Simulation summary

- zinc blende beryllium monosulfide, Rh(Be) defect, 1 of 27 replaced: r2SCAN net μ_spin per cell 3 Bohr magnetons, maximum spin magnetic moment on a single atom 1.576 Bohr magnetons
- cadmium polonide in F-43m, cubic, Cd(Po) (q = 0) defect, 32-atom simulation cell: MS1 (remark: doubtful: the moment doesn't fit the electron count, so bands are partly filled on this k-mesh) net μ_spin per cell 0.593 Bohr magnetons, maximum spin magnetic moment on a single atom 0.034 Bohr magnetons
- palladium monoselenide in P4_2/m, tetragonal, Fe(Pd) defect (site 2 of 3), 1 of 16 replaced: HISS net μ_spin per cell 2 Bohr magnetons, maximum spin magnetic moment on a single atom 2.083 Bohr magnetons
- BrIO2Y2 in P4mm, tetragonal, Vac(Br) (q = 0) defect, 48-atom simulation cell: vdW-DF2 net μ_spin per cell 1 Bohr magnetons, maximum spin magnetic moment on a single atom 0.173 Bohr magnetons
- ZnAl4GeN6 in Cm, neutral Al vacancy (site 1 of 2), 36-atom cell: r2SCAN net μ_spin per cell 3 Bohr magnetons, maximum spin magnetic moment on a single atom 0.617 Bohr magnetons
- K2CaCdSb2 in P-4m2, Sn substituting for Sb, 1 in 8: B3PW91 net μ_spin per cell 1 Bohr magnetons, maximum spin magnetic moment on a single atom 0.305 Bohr magnetons
- Mg2SeTe in Cm, Ga substituting for Mg (site 4 of 4), 1 in 16: r2SCAN net μ_spin per cell 1 Bohr magnetons, maximum spin magnetic moment on a single atom 0.260 Bohr magnetons
- tetragonal lanthanum orthovanadate in I4_1/amd, tetragonal, Ce(V) defect, 1 of 6 replaced: mBEEF (remark: doubtful) net μ_spin per cell 0.994 Bohr magnetons
- MgS3Te4Zn6 in Cm, monoclinic, As(Te) defect (site 3 of 4), 1 of 12 replaced: r2SCAN (remark: doubtful) net μ_spin per cell 0.250 Bohr magnetons, maximum spin magnetic moment on a single atom 0.052 Bohr magnetons
- C4CoHgN4S4 in C2, monoclinic, H(i) (q = 0) defect, 28-atom simulation cell: PBEsol+U net μ_spin per cell 5 Bohr magnetons, maximum spin magnetic moment on a single atom 2.670 Bohr magnetons
- barium magnesium tetrafluoride in Cmc2_1, orthorhombic, Cu(Mg) defect, 1 of 4 replaced: vdW-DF-C09 net μ_spin per cell 1 Bohr magnetons, maximum spin magnetic moment on a single atom 0.691 Bohr magnetons
- Ag2AuF6Ga in C2/m, monoclinic, Cu(i) (q = 0) defect, 30-atom simulation cell: r2SCAN net μ_spin per cell 1 Bohr magnetons, maximum spin magnetic moment on a single atom 0.444 Bohr magnetons
- hafnium(IV) oxide in P4_2/nmc, tetragonal, W(Hf) defect, 1 of 16 replaced: r2SCAN net μ_spin per cell 2 Bohr magnetons
- Al3Ga2P3Sb2 in Imm2, orthorhombic, Ga(P) (q = 0) defect (next to 4 Al), 30-atom simulation cell: TASK (remark: doubtful) net μ_spin per cell 0.293 Bohr magnetons, maximum spin magnetic moment on a single atom 0.086 Bohr magnetons
- Al3Ga4N7 in R3m, rhombohedral, C(N) defect (site 7 of 7), x_C = 14.3%: mBEEF (remark: doubtful) net μ_spin per cell 0.240 Bohr magnetons, maximum spin magnetic moment on a single atom 0.116 Bohr magnetons
- defect chalcopyrite CdAl2S4 in I-4, neutral Al vacancy (site 1 of 2), 35-atom cell: PBEsol net μ_spin per cell 0.999 Bohr magnetons, maximum spin magnetic moment on a single atom 0.123 Bohr magnetons
- 24R-carborundum, Zn(Si) defect (site 1 of 8), x_Zn = 4.17%: WC (remark: doubtful: the moment doesn't fit the electron count, so bands are partly filled on this k-mesh) net μ_spin per cell 0.914 Bohr magnetons, maximum spin magnetic moment on a single atom 0.176 Bohr magnetons
- Al3Ga4P3Sb4 in R3m, rhombohedral, Si(P) defect (site 3 of 3), x_Si = 16.7%: optB88-vdW (remark: doubtful) net μ_spin per cell 0.094 Bohr magnetons, maximum spin magnetic moment on a single atom 0.042 Bohr magnetons
- cubic strontium titanium trioxide, Rh(Sr) defect, 1 of 8 replaced: N12 (remark: doubtful: the cell's symmetry or starting geometry may have kept it from a lower structure) net μ_spin per cell 3 Bohr magnetons, maximum spin magnetic moment on a single atom 2.228 Bohr magnetons
- Cl2KTl in R-3m, rhombohedral, Vac(K) (q = 0) defect, 28-atom simulation cell: r2SCAN+rVV10 net μ_spin per cell 1 Bohr magnetons, maximum spin magnetic moment on a single atom 0.072 Bohr magnetons
- Cu2MnSe4Si in I-42m, tetragonal, Vac(Cu) (q = 0) defect, 32-atom simulation cell: r2SCAN+rVV10 net μ_spin per cell 19 Bohr magnetons, maximum spin magnetic moment on a single atom 4.394 Bohr magnetons
- Mn2CoAl in F-43m, Ag substituting for Mn (next to 4 Al and 4 Mn), 6.25% Ag: PBEsol (remark: doubtful) net μ_spin per cell 20 Bohr magnetons, maximum spin magnetic moment on a single atom 2.549 Bohr magnetons
- α-dilithium oxide, Be(Li) defect, 1 of 32 replaced: PBEsol (remark: doubtful: the moment doesn't fit the electron count, so bands are partly filled on this k-mesh) net μ_spin per cell 0.704 Bohr magnetons, maximum spin magnetic moment on a single atom 0.007 Bohr magnetons
- scheelite-type LuVO4 in I41/a, La substituting for V, 12.5% La: r2SCAN net μ_spin per cell 2 Bohr magnetons
- lanthanum orthotantalate in Cmc2_1, orthorhombic, Rh(Ta) defect, x_Rh = 25%: PBEsol net μ_spin per cell 2 Bohr magnetons, maximum spin magnetic moment on a single atom 0.857 Bohr magnetons
- MgMn2O6Sn in R3, rhombohedral, N(O) defect (site 1 of 2), 1 of 24 replaced: PBEsol net μ_spin per cell 31 Bohr magnetons, maximum spin magnetic moment on a single atom 3.625 Bohr magnetons
- In2S4Te in I4/m, tetragonal, Vac(In) (q = 0) defect, 28-atom simulation cell: HLE17 net μ_spin per cell 3.011 Bohr magnetons, maximum spin magnetic moment on a single atom 0.258 Bohr magnetons
- β-NOTa, Cr(Ta) defect, 1 of 8 replaced: PBEsol net μ_spin per cell 1 Bohr magnetons, maximum spin magnetic moment on a single atom 1.037 Bohr magnetons
- argutite (germanium(IV) oxide), Rh(Ge) defect, 1 of 8 replaced: optB88-vdW net μ_spin per cell 1 Bohr magnetons
- lead ferrotantalate in Amm2, orthorhombic, Vac(Pb) (q = 0) defect, 30-atom simulation cell: vdW-DF (remark: not the ground state) net μ_spin per cell 12.97 Bohr magnetons, maximum spin magnetic moment on a single atom 3.865 Bohr magnetons
- Np4O3S in Pm-3m, cubic, Se(S) defect, 1 of 4 replaced: PBEsol net μ_spin per cell 53.99 Bohr magnetons, maximum spin magnetic moment on a single atom 3.191 Bohr magnetons
- O5Sc2Ti in Cmc2_1, orthorhombic, Mn(Sc) defect (site 1 of 2), 1 of 12 replaced: PBEsol net μ_spin per cell 4 Bohr magnetons, maximum spin magnetic moment on a single atom 3.238 Bohr magnetons